{"formula": "ScTi₄N₅", "sg": "I4/m, tetragonal", "xc": "r2SCAN", "rigidity modulus [GPa]": 193, "Young's modulus (Y) [GPa]": 470}
{"formula": "KZnScTe₃", "sg": "Cmcm, orthorhombic", "xc": "r2SCAN", "net spin moment [μB/atom]": 0.00}
{"formula": "Ba₃ZnAl₄(120) surface", "sg": "Pmmn, orthorhombic", "xc": "r2SCAN", "surface formation energy [J m-2]": 0.63}
{"formula": "NiRuSe₄", "sg": "P2₁/c, monoclinic", "xc": "r2SCAN", "rigidity modulus [GPa]": 75, "Young's modulus (Y) [GPa]": 182}
{"formula": "Y₄Ga₄O₁₁", "sg": "P1, triclinic", "xc": "r2SCAN", "phononic thermal conductivity κ_ph parallel to the crystallographic a axis at room temperature from the BTE at the r2SCAN level [W m⁻¹ K⁻¹]": 3.07, "component of the lattice thermal conductivity tensor along b at room temperature (DFT-r2SCAN, BTE) [W m⁻¹ K⁻¹]": 2.90, "lattice thermal conductivity κ_L in the c direction at room temperature from the phonon BTE with the r2SCAN functional [W m⁻¹ K⁻¹]": 3.35, "Λ_50 at room temperature (phonon BTE, r2SCAN) [nm]": 24.5, "direction-averaged phonon thermal conductivity of the isotopically pure crystal at room temperature from the Boltzmann transport equation with r2SCAN [W m⁻¹ K⁻¹]": 3.12, "τ_4ph⁻¹/τ_tot⁻¹ for heat-carrying modes (r2SCAN-BTE, T = 300 K) [%]": 8.0}
{"formula": "VP₂O₇", "sg": "P2₁, monoclinic", "xc": "r2SCAN+U with the gap of HSE06, with independent particles", "Im(ñ) of the film at 248 nm": 0.59, "n_film(248 nm)": 1.96}
{"formula": "TmCo₂Ga₃", "sg": "Cmcm, orthorhombic", "xc": "r2SCAN", "mean atomic volume [Å3/atom]": 15.3}
{"formula": "NaHg₇", "sg": "Fm3̄m, cubic", "xc": "isotropic Eliashberg theory in PBEsol", "remark": "relaxed again to a volume 9% smaller than its try's", "superconducting transition temperature from isotropic Eliashberg theory [K]": 3.0}
{"formula": "Ca₂Mg(BO₃)₂", "sg": "C2/m, monoclinic", "xc": "HSE06", "calculated band gap E_g [eV]": 6.26}
{"formula": "ZrSi₂O₆", "sg": "C2/c, monoclinic", "xc": "Boltzmann equation in r2SCAN", "relative coherence contribution to the lattice thermal conductivity at room temperature (BTE, r2SCAN) [%]": 3.72, "anisotropy factor κ_lat(max)/κ_lat(min) at room temperature from the BTE with the r2SCAN meta-GGA": 1.64, "lowest directional κ_L at room temperature (r2SCAN, phonon BTE) [W m⁻¹ K⁻¹]": 7.43, "mean phonon Γ/ω at room temperature (r2SCAN BTE) [%]": 1.19, "r²SCAN-calculated mean κ_ph at room temperature [W m⁻¹ K⁻¹]": 9.25}
{"formula": "NaBiGeTe3", "sg": "P3m1", "xc": "HSE06", "calculated lowest direct bandgap [eV]": 1.52}
{"formula": "Ba(OH)I", "sg": "P63mc", "case": "(20-21) surface", "xc": "r2SCAN+rVV10", "remark": "perhaps lowered by a distortion", "surface formation energy [J m-2]": 0.39}
{"formula": "Ta₆AgAu", "sg": "Pm3̄, cubic", "xc": "r2SCAN", "density [g/cm^3]": 16.31, "formation energy with respect to competing phases [meV per atom]": 163, "E_coh [eV per atom]": 6.66, "DOS at the Fermi level [per eV per atom]": 1.55}
{"formula": "BaCuGa", "sg": "P2₁3, cubic", "xc": "r2SCAN", "net spin moment [μB/atom]": 0.00}
{"formula": "Sc₅Zr₄N₁₀", "sg": "C2/m, monoclinic", "xc": "r2SCAN", "frequency of the highest optical mode at q = 0 neglecting LO–TO splitting [cm⁻¹]": 621, "wavenumber of the softest optical phonon [cm⁻¹]": 93, "r.m.s. frequency √⟨ω²⟩ of the vibrational modes [cm⁻¹]": 383}
{"formula": "Mg₂Zr₂Ti", "sg": "I4/mmm, tetragonal", "xc": "r2SCAN", "root-mean-square band velocity at E_F [10⁵ m/s]": 4.05, "a-axis plasma frequency [eV]": 3.73, "ħω_p,b [eV]": 3.73, "Drude plasma frequency for E ∥ c [eV]": 2.68}